## Sr₂CuSi [No. 160], K at the Sr position (site 2 of 2), 1 out of 26
HSE06 results
energy of substitution: 1.03 eV

## Sn3Ge2S5Se5 [P1], Te substituting for S (site 2 of 5), 1 in 10
r2SCAN+rVV10 results
remark: doubtful: it includes the strain energy of another functional's geometry
energy of substitution: 0.79 eV

## AgTaF₆ [No. 132], Br at the F position (site 1 of 2), 1 out of 24
LDA results
remark: doubtful: it includes the strain energy of another functional's geometry
energy of substitution: 2.54 eV

## InGaAlN₃ [No. 9], Hg at the In position, 1 out of 6
PBEsol results
energy of substitution: 3.40 eV